{"formula": "AlH2F adsorbed on the Al-terminated NiAl(100) surface", "xc": "optB88-vdW//rev-vdW-DF2", "remark": "the same calculation in rev-vdW-DF2 missed its lab check", "ΔE_ads (negative for stable adsorption) [eV]": -2.57, "E_form (ref. Al(s), HF(g), H2(g)) [eV]": -3.24}
{"formula": "polar o-Hf0.5Zr0.5O2 co-doped on the cation sublattice with Ba (3.12%) and W (3.12%)", "case": "no applied stress, one SQS realization with cell contents Hf15Zr15BaWO64", "xc": "DFT (PBEsol)", "remark": "not checked against measurements", "average high-frequency dielectric constant ε∞": 5.40}